Q: What does r²SCAN+rVV10 give for Rh replacing Hf in 1T-HfS2 (space group P-3m1)?
A: The closest rhodium–sulfur distance, charge state -1 is 2.45 angstrom and the Δr(Rh) from the lattice site, q = -1 is 0.00 angstrom.

Task: estimate the rev-vdW-DF2 result for a bilayer of GaSe-type GaInS2 (S-Ga-In-S from the bottom) on GaSe-type GaInS2 (S-In-Ga-S from the bottom) sliding from AbbA BccB to AbbA CaaC stacking (sites lettered from the bottom, anions in capitals) (remark: the same calculation in r2SCAN+rVV10 missed its lab check).
Answer: domain wall (DW) width (shear type, Frenkel-Kontorova estimate) 3.62 nm

Q: What does r²SCAN on HSE06 geometries give for a substitutional Se dopant neighboring a substitutional Ge dopant in diamond cubic Si (space group Fd-3m) (charge +1, spin 1/2, about C3v symmetry, nucleus: Si with 3 Si at 2.34 to 2.35 Å and 1 Se at 2.51 Å, 4.21 Å from the atom with the most spin, mean of 3 alike) (remark: probably depends on the cell's size)?
A: The spin density integrated over the atom's Voronoi cell is 0.105 electrons.

Task: estimate the r²SCAN+rVV10//rev-vdW-DF2 result for cyclo[CH2CHCHCHCHCH] adsorbed on the (0001) face of Ru carrying an Cl precoverage of 5.9 per nm² (1.02 nm² cell) (remark: the same calculation in rev-vdW-DF2 missed its lab check on clean surfaces).
Answer: formation energy relative to CH4(g) and H2(g) 6.08 eV and coverage-induced change in adsorption energy from the clean surface (positive if weaker) 1.67 eV

Task: estimate the PBEsol on HSE06 geometries result for In replacing Ga neighboring F replacing N in wurtzite GaN (space group P6_3mc) (charge +1, spin 1/2, about Cs symmetry, nucleus: In with 3 N at 2.12 Å, part of the defect and with the most spin) (remark: this charge is never the stable one; the isotropic part lacks core polarization).
Answer: A_iso(¹¹⁵In) 2963 MHz and b(¹¹⁵In) (A∥ = a + 2b) 102 MHz

Q: What does HSE06-D3(BJ)//r²SCAN+rVV10 give for the reaction Sc(OH)2* + F* → Sc vacancy + ScF(OH)2(g) at a top Sc atom (originally bonded to 5 F) on ScF3(100) at its fivefold site (1.62 nm² cell) (remark: not checked against measurements; includes a rearrangement of the surface; the vacancy's form may be peculiar to r2SCAN+rVV10)?
A: The etch product desorption energy is 5.98 eV.

Task: estimate the r²SCAN with HSE06 band edges result for Cr replacing Ga in AlGa3P4 (space group P-43m) (an ordered alloy) (remark: this method missed its lab check on levels).
Answer: zero-phonon line (ZPL) for hole capture at q = -1 1.21 eV, Franck–Condon relaxation energy on hole trapping by the -1 charge state 0.18 eV, mean phonon energy of the q → q + 1 hole-capture transition with q = -1 31 meV, lower-bound Huang-Rhys factor for capture of a hole by the defect with charge -1 5.9, classical barrier for nonradiative hole capture in charge state -1 1.47 eV and full width at half maximum of the emission band at 300 K for hole capture at charge -1 0.24 eV

Task: estimate the transition-state theory on RPBE//r²SCAN+rVV10 result for the reaction SiH4(g) + Cl* → SiH3* + HCl(g) (exchange with a surface group; the two bonds swap partners) at a surface Ge atom on Cl-covered Ge(110) (1.36 nm² cell) (remark: not checked against measurements; includes the strain of a crowded layer).
Answer: lg(r/s⁻¹) per free surface site, gas → TS, 1 Torr, 300 °C -26.0, lg(r/s⁻¹) per free surface site, gas → TS, 1 Torr, 400 °C -21.7 and lg(r/s⁻¹) per free surface site, gas → TS, 1 Torr, 500 °C -18.5